ωB97M-V//ωB97X-D3(BJ) run on gas-phase dissociative ionization e⁻ + Hacnac → CH3NHC(CH)CH3⁺ (rearranged) + CH3CO + 2 e⁻, parent molecule: 4-methylamino-3-penten-2-one finished: Eth (thermochemical, 0 K) = 9.18 eV
ωB97M-V//ωB97X-D3(BJ) run on gas-phase ion-pair formation e⁻ + IrCp(py) → IrCp⁻ + pyridine⁺ + e⁻, py: pyridine (remark: not checked against measurements) finished: Eth (thermochemical, 0 K) = 11.57 eV
CCSD(T)//ωB97X-D3(BJ) run on MoOS⁺ + S + 2e⁻ channel in electron ionization of gaseous MoOS2 (remark: not checked against measurements; some of this molecule's thresholds have a large triples correction; spin-contaminated) finished: Eth (thermochemical, 0 K) = 12.48 eV
PBE0-D3(BJ)//ωB97X-D3(BJ) run on HfF4⁻ + AsH3 channel of dissociative attachment to HfF4(AsH3) in the gas phase (remark: not checked against measurements) finished: Eth (thermochemical, 0 K) = -0.10 eV